Calculated properties

[r²SCAN] amorphous Ru37Ta37N26 with one added Nb atom, seeded in the largest open-volume sites and relaxed, site-averaged (remark: a learned potential made the glass): q_Bader(Nb) at the lowest-barrier saddle point = 1.40 e, Bader volume of Nb at the transition state of the easiest hop = 13.1 Å3, Nb magnetic moment at the saddle point of the easiest hop = 0 Bohr magnetons, minimum Nb–neighbour separation at the saddle point of the most facile hop = 2.06 Å